Computed values

compound; symmetry; case; functional; static refractive index (independent-particle approximation with spin-orbit coupling); static birefringence Δn (IPA, with SOC)
hexagonal BaGeTeO6; P-6c2, #188; gap: HSE06, wavelength: 589, thickness: 500; r2SCAN with spin-orbit coupling, by independent particles and with the shift to HSE06's gap, at long wavelengths; 1.79; 0.022
monoclinic Zn2Si2SbAs3; C2, #5; gap: G0W0, wavelength: 589, thickness: 500; r2SCAN with spin-orbit coupling, by independent particles and with the shift to G0W0's gap, at long wavelengths; 3.32; 0.085
MgHgTe2; R3m; gap: HSE06, wavelength: 589, thickness: 500; r2SCAN with spin-orbit coupling, by independent particles and with the shift to HSE06's gap, at long wavelengths; 2.85; 0.146
tetragonal Sr4BiAsO; I4mm, #107; gap: HSE06, wavelength: 589, thickness: 500; r2SCAN with spin-orbit coupling, by independent particles and with the shift to HSE06's gap, at long wavelengths; 2.73; 0.076
trigonal strontium bismuth oxide (SrBi2O6); P-31m, #162; gap: HSE06, wavelength: 589, thickness: 500; r2SCAN with spin-orbit coupling, by independent particles and with the shift to HSE06's gap, at long wavelengths; 2.02; 0.082